Simulation summary

Ba₄Zn₂AsP₃ (space group Cm, no. 8) by r2SCAN meta-GGA → average volume per atom 29 Å³/atom
TaZrVN3 (space group P3), on the lattice of TaNbVN3 by SCAN+rVV10 → electronic density of states near the Fermi level (within about 0.4 eV) 0.311 states/eV per atom
NaGaPH (space group P3m1) by r2SCAN meta-GGA → average volume per atom 17 Å³/atom
Ca2Al2In (space group Immm), on the lattice of Ca2Zn2In by r2SCAN meta-GGA → electronic density of states near the Fermi level (within about 0.2 eV) 0.579 states/eV per atom, orientationally averaged unscreened plasma frequency 4.929 eV, orientationally averaged ρλ figure of merit 14.21 10⁻¹⁶ Ω m²
Ba2NF (space group R-3m), +0.8% biaxial strain in the (0001) plane by DFT (PBEsol) (remark: doubtful) → ⟨ε_∞⟩ 5.369, zero-frequency electronic refractive index (directional average) 2.317
Sc2AlSi2 (space group Immm) by HSEsol → theoretical energy gap 0.0 eV
CaZnSi (space group C2/m, no. 12) by HSE06 hybrid DFT → theoretical energy gap 0.0 eV
TiCo2Pt (space group P4/mmm), -0.75% biaxial strain in the (001) plane by mBEEF (remark: doubtful) → net magnetization 0.5 μB per atom